Simulation summary

formula; system; functional; remark; result
freestanding (010)-oriented Hf0.5Zr0.5O2 thin film 6 cation layers thick, cut from the ferroelectric orthorhombic Pca2_1 phase; polar axis c, Hf and Zr in alternate planes, with 1 HF taken up on each face per 27 Å² cell; r²SCAN+rVV10; not checked against measurements; "mean bond distance for surface fluorine with 1 nearest-neighbour cation 1.97 Å; avg. Bader charge of surface F (1-fold cation-coordinated) -0.73 e; avg. bond length of surface O (CN = 2) 1.96 Å; average Bader charge of 2-fold coordinated surface O -1.21 e; avg. bond length of surface O (CN = 4) 2.21 Å; average Bader charge of 4-fold coordinated surface O -1.36 e"
freestanding (011)-oriented ZrO2 thin film 12 cation layers thick, cut from the ferroelectric orthorhombic Pca2_1 phase; polar axis c, with 1 × (F⁻ added on the positive face and O replaced by F on the negative face) per 38 Å² cell; r²SCAN+rVV10; not checked against measurements; "mean bond length of F bound to 1 cation (at the polarization's positive face) 1.91 Å; mean Bader charge of F bound to 1 cation (at the polarization's positive face) -0.70 e; average bond length d_avg of O coordinated to 2 metal atoms at the surface with positive polarization charge 1.99 Å; average q_Bader of O bound to 2 cations (P+ face) -1.25 e; average bond length d_avg of O coordinated to 3 metal atoms at the surface with positive polarization charge 2.11 Å; average q_Bader of O bound to 3 cations (P+ face) -1.30 e"